{"formula": "K₃Cu₃As₂", "sg": "R3̄m, #166", "xc": "r2SCAN", "ρ [g/cm^3]": 3.89, "decomposition energy (negative if stable) [meV per atom]": -18, "cohesive energy of the solid [eV/atom]": 2.89}
{"formula": "Nd₂NiO₄", "sg": "I4/mmm, #139", "xc": "r2SCAN+U", "ρ [g/cm^3]": 7.56, "decomposition energy (negative if stable) [meV per atom]": 46}
{"formula": "NbOsB", "sg": "Pnma, #62", "xc": "PBE", "ρ [g/cm^3]": 12.90, "decomposition energy (negative if stable) [meV per atom]": 122, "cohesive energy of the solid [eV/atom]": 7.63, "density of states at the Fermi level [per eV per atom]": 0.49}
{"formula": "TlCrCl₃", "sg": "C2/c, #15", "xc": "r2SCAN+U+rVV10", "ρ [g/cm^3]": 4.96}
{"formula": "Li₃NbO₄", "sg": "P3₁21, #152", "xc": "r2SCAN", "ρ [g/cm^3]": 4.00, "decomposition energy (negative if stable) [meV per atom]": 19, "cohesive energy of the solid [eV/atom]": 5.42}
{"formula": "Ba₂NdZn₆", "sg": "Imma, #74", "xc": "r2SCAN", "ρ [g/cm^3]": 5.92, "density of states at the Fermi level [per eV per atom]": 0.643}
{"formula": "Bi₄O₅S", "sg": "Pmn2₁, #31", "xc": "r2SCAN+rVV10", "ρ [g/cm^3]": 9.14, "cohesive energy of the solid [eV/atom]": 3.92, "density of states at the Fermi level [per eV per atom]": 0.042}
{"formula": "RbAlH4", "sg": "I41/amd", "xc": "r2SCAN", "ρ [g/cm^3]": 1.93, "decomposition energy (negative if stable) [meV per atom]": 6, "cohesive energy of the solid [eV/atom]": 2.56}
{"formula": "SrCa2H4Te", "sg": "P4mm", "xc": "r2SCAN", "ρ [g/cm^3]": 3.45, "decomposition energy (negative if stable) [meV per atom]": 49, "cohesive energy of the solid [eV/atom]": 3.16}
{"formula": "NaSbS₂", "sg": "C2/m, #12", "xc": "r2SCAN", "ρ [g/cm^3]": 3.67, "decomposition energy (negative if stable) [meV per atom]": 27, "cohesive energy of the solid [eV/atom]": 3.16, "measured": "NaSbS2 (β, NaCl type, high-temperature modification, Fm-3m): density = 3.6 g/cm³ (X-ray density)"}
{"formula": "Cs₂Zn₃TeS₃", "sg": "C2, #5", "xc": "r2SCAN+rVV10", "ρ [g/cm^3]": 4.58, "decomposition energy (negative if stable) [meV per atom]": 30, "cohesive energy of the solid [eV/atom]": 3.12}
{"formula": "Ba2B6O11", "sg": "Pnn2", "xc": "r2SCAN", "ρ [g/cm^3]": 3.85, "decomposition energy (negative if stable) [meV per atom]": 98, "cohesive energy of the solid [eV/atom]": 6.56}